polar o-Hf0.5Zr0.5O2 with 9.38% of the cations replaced by Ce, zero stress, one Zr15Hf14Ce3O64 special quasirandom structure (SQS); r²SCAN+rVV10; CN_eff(Ce): 6.7; average length of bonds to Ce: 2.267 Å; CN_eff(Hf): 6.8; average length of bonds to Hf: 2.136 Å; CN_eff(Zr): 6.7; average length of bonds to Zr: 2.148 Å
polar o-ZrO2 with 6.25% of the cations replaced by Ce, (111) film, +2% epitaxial strain, one Zr30Ce2O64 SQS supercell; r²SCAN+rVV10; CN_eff(Ce): 6.6; average length of bonds to Ce: 2.275 Å; CN_eff(Zr): 6.6; average length of bonds to Zr: 2.156 Å; CN_eff(O): 3.3; average length of bonds to O: 2.162 Å
Hf0.5Zr0.5O2 with the monoclinic P21/c structure and 6.25% cationic substitution by Ce, in-plane lattice fixed to the polar phase's (001) plane at 0% biaxial strain, most stable orientation of this phase, one Hf15Zr15Ce2O64 special quasirandom structure; r²SCAN+rVV10; CN_eff(Ce): 6.7; average length of bonds to Ce: 2.248 Å; CN_eff(Hf): 6.7; average length of bonds to Hf: 2.129 Å; CN_eff(Zr): 6.7; average length of bonds to Zr: 2.143 Å
antipolar orthorhombic (Pbca) HfO2 with Ce on 12.5% of the cation sites, with the dopants filling adjacent cation planes in turn, normal to the polar phase's a axis, stress-free, Hf28Ce4O64 cell; r²SCAN+rVV10; CN_eff(Ce): 6.8; average length of bonds to Ce: 2.265 Å; CN_eff(Hf): 6.8; average length of bonds to Hf: 2.139 Å; CN_eff(O): 3.4; average length of bonds to O: 2.149 Å
HfO2 with the monoclinic P21/c structure and 6.25% cationic substitution by Ce, in-plane lattice fixed to the polar phase's (001) plane at +2% biaxial strain, most stable orientation of this phase, one Hf30Ce2O64 special quasirandom structure; r²SCAN+rVV10; CN_eff(Ce): 6.6; average length of bonds to Ce: 2.244 Å; CN_eff(Hf): 6.7; average length of bonds to Hf: 2.127 Å; CN_eff(O): 3.4; average length of bonds to O: 2.135 Å
t-phase ZrO2 (space group P42/nmc) with 3.12 cation% Ce, zero stress, one Zr31CeO64 special quasirandom structure (SQS); r²SCAN+rVV10; CN_eff(Ce): 7.6; average length of bonds to Ce: 2.290 Å; CN_eff(Zr): 6.7; average length of bonds to Zr: 2.157 Å; CN_eff(O): 3.3; average length of bonds to O: 2.161 Å
monoclinic P21/c-phase ZrO2 containing Ce on 12.5% of the cation sites, with the dopants filling one cation plane and then the adjacent one, normal to the polar phase's c axis, variable-cell relaxation to zero stress, Zr28Ce4O64 supercell; r²SCAN+rVV10; CN_eff(Ce): 6.8; average length of bonds to Ce: 2.260 Å; CN_eff(Zr): 6.7; average length of bonds to Zr: 2.148 Å; CN_eff(O): 3.4; average length of bonds to O: 2.159 Å